| compound | symmetry | system | method | remark | density of states within about 0.2 eV of the Fermi level [states/eV per atom] |
|---|---|---|---|---|---|
| Al | - | (10-10) film, about 7 Å thick, with Ag for the outermost Al | PW91 | doubtful | 0.406 |
| SrZnAlSi2 | P3m1 | (11-20) surface, 8.3 Å film | PBE+D3 | - | 0.565 |
| Ga2NAs | Pmn2_1 | - | r2SCAN+rVV10 | - | 0.023 |
| TiW intermetallic | Cmmm | (010) surface plane, 11.4 Å thick | PBE+rVV10L | - | 1.451 |